Calculated properties

Formula	Space group	Method	Remark	Formation energy [eV/atom]
La1 Rb1 S1 Te1	R3m	WC	-	-1.75
InGa2Al	R-3m	r2SCAN	-	0.14
Al1 B1 Cu2 Se4	I4̄	LDA	-	-0.36
CaCu4P2	R-3m	LDA	doubtful: it includes the strain energy of another functional's geometry	-0.45
CaTiNbIr2	I-4m2	PBEsol	-	-0.54
O8 P1 V1 Y2	I4̄m2	WC	doubtful: it includes the strain energy of another functional's geometry	-3.13
L-Mg₂NF	-	PBEsol	-	-1.84
Cu2 In1 La1 O4	P3̄m1	HSE06	-	-1.72